Computed values

| formula | symmetry | theory | mean electron effective mass [electron masses] |
|---|---|---|---|
| LiGeBiS3 | #156 | r2SCAN | 0.31 |